Computed values

## Sr$_3$ScCrO$_6$ (R$\bar{3}$c), face: (0 1 2)
r²SCAN results
share of the equilibrium shape on {012}: 0.0 %